Computed values

According to sX-LDA, PtSnTiTe6 (Cm) has a theoretical minimum direct energy gap of 0.507 eV.